Computed values

[DD-PBE0 on HSE06 geometries] Si (silicon), V_Si–Ge_Si complex, charge +1, spin 1/2, about Cs symmetry, nucleus: Si with 3 Si at 2.34 to 2.37 Å and 1 Ge at 2.40 Å, 5.99 Å from the atom with the most spin (remark: sensitive to the k-mesh): net spin on the atom (in its Voronoi cell) = 0.030 electrons
[rev-vdW-DF2] the reaction Ru(tmm)(CO)3(g) + 2 N2H4(g) → Ru(s) + 2 C2H4(g) + 3 CO(g) + 3 H2(g) + 2 N2(g), tmm: trimethylenemethane (remark: this method missed its lab check, putting depositions too far uphill): electronic reaction energy = 2.27 eV, reaction free energy with each gas at 1 bar (200 °C) = -3.45 eV, reaction free energy with each gas at 1 bar (300 °C) = -4.42 eV, reaction free energy with each gas at 1 bar (400 °C) = -5.40 eV
[r2SCAN with semicore states] a-InGaZnO (In:Ga:Zn = 4:2:3), In atom (bonded to 6 O at 2.12 to 2.22 Å), defect-free, quenched sample 6 (remark: such values missed their lab check, which had only other elements; a learned potential made the glass): quadrupole coupling C_Q of ¹¹⁵In = 116 MHz
[r2SCAN+rVV10] (0001) face of beta-Si3N4 carrying 6.0 NH2 sites and 6.0 NH sites per nm², band of the scissor of NH2 bonded to Si (9 modes per cell), 1.5 nm² cell (remark: such values missed their lab check in r2SCAN+rVV10): harmonic wavenumber of the band's lowest mode = 1522 cm-1, harmonic wavenumber of the band's highest mode = 1544 cm-1, harmonic wavenumber (as seen by a field normal to the surface) = 1544 cm-1, harmonic wavenumber (as seen by a field parallel to the surface) = 1522 cm-1
[r2SCAN] Cu substituting for Ni at the (101) twin boundary in MnP-type NiSi, substituting for Ni 1.8 Å from the boundary plane, one solute atom per 1.01 nm² (remark: not checked against measurements): segregation energy from a substitutional site in bulk NiSi (negative if bound) = -0.19 eV
[ωB97M-V//ωB97X-D3(BJ)] the gas-phase dissociation SH(NMe2)⁻ (in loosely held pieces) → SH⁻ + NMe2 (remark: not checked against measurements): dissociation energy at 0 K = 0.39 eV
[r2SCAN+rVV10] pseudomorphic Rh on bare θ-TaN(0001), ending in Ta: biaxial misfit strain (positive if stretched) (against its own fcc (111)) = 9.4 %
[r2SCAN on r2SCAN+rVV10 geometries] substitutional Y on the Hf site with a paired O vacancy at the 180° domain boundary on the (100) plane in polar Pca2₁ Hf0.5Zr0.5O2, with the tetragonal pattern reversed and the polar layers in register, cations ordered in planes that alternate along c, charge +1, defect at (0, 0, 0) and (0.25, -0.25, 0.25) of the non-polar parent's cell, 3-fold O site, one defect per 51 Å² of wall (remark: not checked against measurements; uncorrected for its images' field, which can attract the wall): size of its energy difference between the two domains = 0.006 eV